DFT results

According to HSE, Bi₂SrO₆ (P-31m, no. 162) has a magnetic moment of 0.0 μB per atom. According to r²SCAN, KCN₂H (Cm, no. 8) has a magnetic moment of 0.0 μB per atom. According to r²SCAN+rVV10, SnSrBaSeS₃ (Ama2, no. 40) has a magnetic moment of 0.0 μB per atom. At the r²SCAN level, BiSn₂K₂As (Pca2₁, no. 29) shows a magnetic moment of 0.0 μB per atom.